| crystal | case | functional | remark | result |
|---|---|---|---|---|
| 4H-SiC(0001), with one H on each top Si atom | reaction Si-H* + MoO2Cl2 → Si-Cl* + MoHO2Cl, 0.98 nm² cell | r2SCAN+rVV10 | not checked against measurements; on the hexagonally stacked one of this polytype's two terraces | ΔE, separated reactants → adsorbed products 0.15 eV; reaction energy between isolated reactants and isolated products 0.41 eV; product desorption energy 0.26 eV |
| amorphous SiO2 containing one OH for every six silicon atoms (simulated as Si36O75H6) | reaction Si-O + HCl → Si-Cl + H-O of one molecule with one Si-O bond, at one 1.61 Å bond picked for a low product, with the attacked Si bonded to 4 O, and the leaving O to 2 Si at an angle of 141° to the bond, in the product | r2SCAN+rVV10 | the glass is a bond-switching model | distance between the attacked Si and the leaving O 3.15 angstrom; d(Si–Cl) between the attacked atom and the Cl from the molecule 2.03 angstrom; interatomic distance between the reacting molecule's Cl and the migrating H 3.11 angstrom; O(leaving)–H(transferred) distance 0.97 angstrom |
| Si(100)-(2×1) with two Cl atoms per dimer, one at each end | C atom (in C6H10; bonded to 2 H and 2 C; one of 2 alike) of reacted 3-hexyne (turned into C6H10Cl (with Cl from the slab, on Si)), 0.85 nm⁻² coverage | PBEsol ΔSCF on r2SCAN+rVV10 geometries | not checked against measurements; other products may be lower | core-level C 1s binding-energy shift (relative to C bonded to 2 H and 2 C in gaseous hexyne) -1.26 eV |
| hydroxylated α-cristobalite SiO2(101) with 4.9 single silanols per nm² | reaction O-SiMe2(NMe2)* + H2 → O-SiHMe2* + HNMe2 (co-reactant's ligand exchange; following O-H* + SiMe2(NMe2)2 → O-SiMe2(NMe2)* + HNMe2; the grafted Si is bonded to one O of the surface), periodic surface cell, 1.63 nm² | r2SCAN+rVV10 | - | difference in zero-point energy between the transition state and the adsorbed state 0.04 eV; zero-point vibrational contribution to the energy of the activated complex, relative to the separated reactants 0.10 eV; ΔE_ZPE of adsorption, prior to reaction 0.07 eV; ZPE contribution to the overall reaction energy, with reactants and products both at infinite separation 0.27 eV |
| cubic gallium arsenide | Ga vacancy defect, lowest-energy structure taken separately for each charge | HSE06 | - | hydrostatic strain-induced shift in formation energy for charge state q = -2 at ΔV/V = -1.5%, with E_F at the valence band maximum -99 meV; hydrostatic strain-induced shift in formation energy for charge state q = -2 at ΔV/V = +1.5%, with E_F at the valence band maximum 77 meV; change in defect formation energy at +2% biaxial strain in the (001) plane, most favorable orientation, charge state -2, Fermi level at the VBM -200 meV; formation enthalpy change of the defect in charge state -2 with uniaxial loading along [110] to -1% strain, preferred orientation, Fermi energy at the valence-band edge -184 meV; formation enthalpy change of the defect in charge state -2 with uniaxial loading along [110] to +1% strain, preferred orientation, Fermi energy at the valence-band edge -58 meV |
| polar Pca2₁ phase of Hf0.5Zr0.5O2 with 6.25 cat.% La and 6.25 cat.% Ta | (001) film, 0% biaxial strain, one Hf14Zr14La2Ta2O64 SQS | HSE06 on r2SCAN+rVV10 geometries | not checked against measurements | calculated bandgap energy (counting any defect levels) 5.26 eV |
| amorphous Si3N4 surface with 4.3 NH2 nm⁻² and 4.3 NH nm⁻² | reaction Si(OH)(OtBu)3 → C12H27O4Si* + H* (by O-H scission, opening one of the surface's Si-N bonds; Si(OH)(OtBu)3 = tris(tert-butoxy)(hydroxy)silane), simulation cell cross-section 1.16 nm² | ωB97M-V//r2SCAN+rVV10 | not checked against measurements; its edge-sharing tetrahedra may be unusually reactive; one patch of a glass that a learned potential made; the slab has a lower form | reaction energy to the adsorbed products relative to the separated reactants (annealed surface) -1.95 eV |
| amorphous In-Zn oxide (In:Zn = 5:1) | O atom (bonded to 4 In at 2.09 to 2.19 Å), defect-free, quenched sample 2 | HSE06 on r2SCAN geometries | such values missed their lab check; a learned potential made the glass | ¹⁷O NMR quadrupolar coupling parameter C_Q 1.70 MHz |